DFT results

1. Ca₂SnO₄ (calcium tin oxide) (space group No. 55), biaxially strained by +3% in the (001) plane, cell otherwise fixed: PBEsol energy relative to the unstrained cell 20.06 meV/atom, mean in-plane stress, positive in tension 7.714 GPa
2. Bi2O2Te (space group I4/mmm), -1.6% biaxial strain in the (110) plane: MACE-MPA-0 (machine-learned potential) energy relative to the unstrained cell 5.437 meV/atom, mean in-plane stress, positive in tension -2.703 GPa